Formula & System & Functional & Remark & Result \\
\hline
hydrogen-passivated Si$_{0.5}$Ge$_{0.5}$(100)-2×1 surface (one H on each dimer atom) & surface Ge atom (bonded to 3 Ge, and to Ru of the adsorbate; 1.2 Å below the adsorbate-free surface's top heavy atom) beside reacted RuO4 (split into O3Ru (on Ge and Si) and O (on Si)), θ = 0.82 nm⁻² & PBEsol ΔSCF on r2SCAN+rVV10 geometries & its lab check passed, but had no case like this; one random arrangement of the alloy; a 3p hole stands in for the 3d one; other products may be lower & core-level Ge 3d5/2 binding energy (from the vacuum level of the adsorbate-free surface, calibrated to one measured line) 33.96 eV; core-level Ge 3d5/2 binding-energy shift (relative to the substrate's own line) 0.27 eV \\
bare Ge(100), with buckled dimers (p(2×2)) & surface Ge atom (bonded to 2 Ge, and to O of the adsorbate; 0.2 Å above the adsorbate-free surface's top heavy atom) beside reacted N2O (split into N2 (with no bond to the surface) and O (on Ge)), coverage 0.78 per nm² & PBEsol ΔSCF on r2SCAN+rVV10 geometries & a 3p hole stands in for the 3d one; other products may be lower & core-level Ge 3d5/2 binding energy (from the vacuum level of the adsorbate-free surface, calibrated to one measured line) 33.91 eV; core-level Ge 3d5/2 binding-energy shift (relative to the substrate's own line) 0.09 eV \\
bare RuAl(110) & Ge atom (in GeH2; bonded to 2 H, and to 2 Ru of the surface) of reacted GeH4 (split into GeH2 (on Ru) and 2 × H (on Ru)), coverage 1.00 per nm² & PBEsol ΔSCF on r2SCAN+rVV10 geometries & its lab check passed, but had no case like this; a 3p hole stands in for the 3d one; other products may be lower & core-level Ge 3d5/2 binding energy (from the Fermi level, calibrated to one measured line) 28.61 eV \\
clean Ir(111) surface & Ge atom (in GeH3; bonded to 3 H, and to Ir of the surface) of the adsorbed product of the step GeH4 → GeH3* + H*, θ = 0.98 nm⁻² & PBEsol ΔSCF on r2SCAN+rVV10 geometries & its lab check passed, but had no case like this; a 3p hole stands in for the 3d one; the product may have lower forms & core-level Ge 3d5/2 binding energy (from the Fermi level, calibrated to one measured line) 28.67 eV \\
fluorinated (110) surface of rutile GeO$_2$ with 5.6 terminal and 5.6 bridging F atoms per nm² & surface Ge atom (bonded to 4 O and 2 F; 1.9 Å below the surface's top heavy atom; one of 6 alike) & r2SCAN ΔSCF on r2SCAN+rVV10 geometries & its lab check passed, but had no case like this; a 3p hole stands in for the 3d one & core-level Ge 3d5/2 binding energy (from the vacuum level, calibrated to one measured line) 40.52 eV; core-level Ge 3d5/2 binding-energy shift (relative to the substrate's own line) 0.75 eV; initial-state part of the Ge 3d5/2 shift (relative to the substrate's own line) 0.45 eV; final-state (screening) part of the Ge 3d5/2 shift (relative to the substrate's own line) 0.30 eV \\
clean Cu(111) surface & Ge atom (bonded to 3 Cu of the surface) of reacted GeCl2 (split into Ge (on Cu) and 2 × Cl (on Cu)), θ = 1.14 nm⁻² & RPBE ΔSCF on r2SCAN+rVV10 geometries & its lab check passed, but had no case like this; a 3p hole stands in for the 3d one; other products may be lower & core-level Ge 3d5/2 binding energy (from the Fermi level, calibrated to one measured line) 28.48 eV \\
gaseous tetramethoxygermane (Ge(OMe)4) & Ge atom (bonded to 4 O), free molecule & r2SCAN ΔSCF on r2SCAN+rVV10 geometries & a 3p hole stands in for the 3d one & core-level Ge 3d5/2 binding energy (from the vacuum level, calibrated to one measured line) 37.37 eV; core-level Ge 3d5/2 binding-energy shift (relative to Ge bonded to 4 H in gaseous GeH4) 0.52 eV; initial-state part of the Ge 3d5/2 shift (relative to Ge bonded to 4 H in gaseous GeH4) 0.90 eV; final-state (screening) part of the Ge 3d5/2 shift (relative to Ge bonded to 4 H in gaseous GeH4) -0.38 eV \\
pristine (001) facet of C54-type TiSi$_2$ & Ge atom (in GeH3; bonded to 3 H, and to Si and Ti of the surface) of reacted GeH4 (split into GeH3 (on Si and Ti) and H (on Si and Ti)), θ = 0.64 nm⁻² & PBEsol ΔSCF on r2SCAN+rVV10 geometries & its lab check passed, but had no case like this; the thin slab distorts; the surface is metastable, as it has a lower form; a 3p hole stands in for the 3d one; other products may be lower & core-level Ge 3d5/2 binding energy (from the Fermi level, calibrated to one measured line) 29.78 eV \\
(101) face of alpha-cristobalite SiO$_2$ carrying 4.9 hydroxyls per square nanometre as single silanols & Ge atom (bonded to 4 F, and to O of the surface) of intact adsorbed GeF4, θ = 0.61 nm⁻² & HSE06 ΔSCF on r2SCAN+rVV10 geometries & its lab check passed, but had no case like this; a 3p hole stands in for the 3d one; at best metastable, as a reacted form is lower & core-level Ge 3d5/2 binding energy (from the vacuum level of the adsorbate-free surface, calibrated to one measured line) 39.52 eV \\
p(2×2) asymmetric-dimer reconstruction of clean Si(100) & Ge atom (in Cl2Ge; bonded to 2 Cl, and to Si of the surface) of reacted GeCl4 (split into Cl2Ge (on Si) and 2 × Cl (on Si)), θ = 0.85 nm⁻² & r2SCAN ΔSCF on r2SCAN+rVV10 geometries & its lab check passed, but had no case like this; a 3p hole stands in for the 3d one; other products may be lower; less sure, as electrons probably drifted into a level that the hole pulls down & core-level Ge 3d5/2 binding energy (from the vacuum level of the adsorbate-free surface, calibrated to one measured line) 35.70 eV \\